DFT results

[r²SCAN+rVV10 with HSE06 band edges] mercuric telluride (space group P3₂21), substitutional iodine on the tellurium site (I_{Te}), defect formation energy minimized over growth conditions (remark: further charges may be stable): defect formation energy ΔHD,q (q = +1, EF = EV) = 0.17 eV, defect formation energy ΔHD,q (q = -1, EF = EV) = 2.02 eV